Calculated properties

W$_4$Ti (R$\bar{3}$m), (0001) surface plane, 4.6 Å thick
functional: revPBE
WF: 3.17 eV

AgCu2Al3 (C2), (100) surface, 4.5 Å film
functional: optB88-vdW
WF: 4.42 eV

GaLiAu (F$\bar{4}$3m), (110) surface plane, 19.1 Å thick
functional: DFT-PBEsol
WF: 3.47 eV

NiZr, thin film exposing the (010) face, approximately 15 Å thick, with Hf on the outermost Zr sites
functional: DFT-PBE
WF: 3.89 eV